{"formula": "As substituting for Si at the Σ9 (221)[1-10] symmetric tilt grain boundary in fluorite CoSi2", "case": "Si-site substitution at the site of greatest compression, GB area per solute 1.27 nm²", "xc": "DFT-r2SCAN", "remark": "not checked against measurements", "solute segregation energy, referenced to a substitutional site in bulk CoSi2 (negative values favour segregation) [eV]": 0.06}